DFT results

When ordered IrSi1.5Ge0.5 (Pm) is calculated with HSE12s, the density of states within about 0.4 eV of the Fermi level is 0.250 states/eV per atom and the energy of mixing from IrGe2 and IrSi2 in the Pnnm structure is -1.588 meV/atom. We ran PBEsol on the molybdenum arsenide Mo3As (Pm-3n) and found that its volume is 14.8 Å³ per atom. When MgGeP2 (P-4m2) (-0.5% uniaxial strain along [100]) is calculated with PET-OMat-S (machine-learned potential) (remark: without LO-TO splitting), the top optical phonon is 372 cm⁻¹. When the Hf-Ti-Ru-Zn compound HfTiRuZn (I4/mmm) is calculated with r²SCAN+SOC, the volume is 16.1 Å³ per atom.